crystal, symmetry, method, remark, formation enthalpy [eV atom⁻¹]
SnSi3, P-4m2, r2SCAN meta-GGA, -, 0.1
SrPdS, I4_1md, PET-OMat-S (machine-learned potential), -, -1.2
Al2Ga2SSe5, P-3m1, LAK, doubtful: it includes the strain energy of another functional's geometry, -0.6
Au8Bi2Sb, C2/m, MS1, doubtful: it includes the strain energy of another functional's geometry, 0.0
TiRhCo2, P4/mmm, HSE06 hybrid DFT, doubtful: it includes the strain energy of another functional's geometry, -0.1
CrMn2Cl6, C2/m, DFT-LDA, doubtful: it includes the strain energy of another functional's geometry, -1.1
Cu2ZnGeS2Se2, Fmm2, r2SCAN meta-GGA, -, -0.5
ordered Zr0.8Ti0.2S, C2/m, BLYP, doubtful: it includes the strain energy of another functional's geometry, -1.5
TiPdSi2, Pmmm, r2SCAN meta-GGA, -, -0.5
AgCuInGaSe4, I-4, SOGGA, -, -0.4
ZrGaMg2, I4/mmm, PET-OMAD-S (machine-learned potential), -, -0.1
Zr4Mg, C2/m, DFT-LDA, doubtful: it includes the strain energy of another functional's geometry, 0.1